Calculated properties

Within r2SCAN, trigonal MoW$_3$Si$_2$C$_6$ (space group P3m1, no. 156) is found to have a lowest optical phonon at the zone centre (negative if imaginary) of 30.16 cm⁻¹. Within PET-MAD-S 1.6 (machine-learned potential), cubic ZnIr$_7$ (space group Fm-3m, no. 225) is found to have a lowest optical phonon at the zone centre (negative if imaginary) of 81.92 cm⁻¹. Sc6SbAs3Se2 (space group C2) was studied in PET-OMAD-S (machine-learned potential), where its lowest optical phonon at the zone centre (negative if imaginary) equals 93.22 cm⁻¹. Within PET-OMat-S (machine-learned potential), tetragonal ordered Sn$_{0.5}$Si$_{0.5}$S$_2$ (space group I-4, no. 82) is found to have a lowest optical phonon at the zone centre (negative if imaginary) of 83.63 cm⁻¹, a mean lattice thermal conductivity at 300 K of 4.483 W/(m K), a lattice thermal conductivity across the c axis at 300 K of 4.397 W/(m K), a lattice thermal conductivity along the c axis at 300 K of 4.655 W/(m K) and a mean lattice thermal conductivity at 300 K with a single isotope of each element of 4.553 W/(m K).